Calculated properties

With RPBE, we obtain for titanium at the Σ3 (112)[1-10] symmetric tilt grain boundary in fcc aluminum (areal solute density 1/0.78 nm⁻²) (remark: the same calculation in r2SCAN missed its lab check; may depend on the cell's size) a segregation energy from a substitutional site in bulk Al (negative if bound) (most stable site) of -0.12 eV.